DFT results

We ran HSE06 on the (110) facet of NaCNS (Pnma) (9.6 Å film) and found that its electron affinity (EA) is 1.7 eV.
When the (010) surface of In3Al2NP4 (Cm) (3.9 Å film) is calculated with LDA, the electron affinity (EA) is 3.8 eV.
When the (100) surface of Ag2GeS3 (Imm2) (5.7 Å film) is calculated with WC, the electron affinity (EA) is 4.3 eV.
We ran LDA on the (11-20) facet of ordered K$_{1.5}$Na$_{1.5}$Bi (P3m1) (14.1 Å film) and found that its electron affinity (EA) is 2.9 eV.
When a film with its surfaces parallel to the (100) planes of AgBS$_{2}$ (about 13 Å thick (on the ordered crystal's own axes), with Se for the outermost S) is calculated with PBEsol, the electron affinity (EA) is 4.2 eV.
We ran HLE16 on the (001) facet of BaMoO$_{4}$ (P2$_{1}$/m) (14.9 Å film) and found that its electron affinity (EA) is 3.1 eV.
When the (11-20) facet of ordered AlP$_{0.2}$Sb$_{0.8}$ (R3m) (8.5 Å film) is calculated with PBEsol, the electron affinity (EA) is 4.3 eV.
When the (100) surface of Ag2HgGeTe4 (I-42m) (15.8 Å film) is calculated with PBEsol, the electron affinity (EA) is 4.8 eV.
We ran optB88-vdW on a two-dimensional crystal of MnTa$_{2}$F$_{12}$ and found that its electron affinity (EA) is 4.5 eV.
We ran r2SCAN on the (010) surface of InGa3AlP5 (Cm) (3.9 Å film) and found that its electron affinity (EA) is 3.6 eV.
We ran PBEsol on the (010) facet of LaO$_{2}$ (C2/m) (8.2 Å film) and found that its electron affinity (EA) is 1.1 eV.
When the (100) surface of CaO2 (Pna21) (7.0 Å film) is calculated with PBEsol, the electron affinity (EA) is 1.6 eV.